Computed values

Crystal & Space group & Case & Method & Remark & Result \\
\hline
K2In2IBr5 & P1 & - & r2SCAN meta-GGA & - & mean atomic volume 37.8 Å^3/atom \\
YScPd2Ga2 & P-3m1 & - & DFT (PBEsol) & - & ΔHf -0.89 eV/atom \\
La3MnGa3Ge2 & P-62m & (10-10) face, slab thickness = 18.7 Å & HSE06 hybrid DFT & not the ground state; doubtful: it includes the strain energy of another functional's geometry & specific surface energy 1.04 J/m2 \\
SnPtS2Te2 & Imm2 & (0 1 0) face, slab thickness = 7.8 Å & N12 & doubtful: it includes the strain energy of another functional's geometry & specific surface energy 0.24 J/m2 \\
SrIr2Si2 & - & film with its surfaces parallel to the (100) planes, around 8 Å in thickness, indices relative to the ordered structure's axes & HSE06 hybrid DFT & - & vacuum work function 3.71 eV \\
ordered GeS0.25Se0.75 & P2_1/m & two-dimensional crystal, 1L nanosheet & rVV10 & doubtful & electron band mass 0.20 m_e \\
AgNi2GaF8 & Cmmm & neutral point defect Ga_Ni, 24-atom host supercell & r2SCAN+rVV10 & - & M_tot per cell 5.094 μ_B; maximum spin magnetic moment on a single atom 1.690 μ_B \\
filled skutterudite LaRu4As12 & Im-3 & point defect Ir_Ru, substitution level 1/8 & HSE06 hybrid DFT & doubtful: it includes the strain energy of another functional's geometry & substitution energy E_sub -0.99 eV \\